Compound, System, Method, Distance between the hydrogen solute and its closest ruthenium neighbor [Å], H solute charge from Bader analysis [e], V_Voronoi of the H solute [Å³]
H solute at the Σ13 (31-40)/[0001] symmetrical tilt grain boundary of hcp Ru, "energetically preferred site, 0.83 nm² of boundary area per solute atom", r2SCAN meta-GGA, 1.89, -0.23, 8.4